DFT results

rhombohedral InAl4N2P3 [R3m] was studied in vdW-DF3-opt2, where its ΔHf equals -0.6 eV/atom.
Within SOGGA, tetragonal HfPtAg2 [I4/mmm] is found to have a ΔHf of -0.4 eV/atom.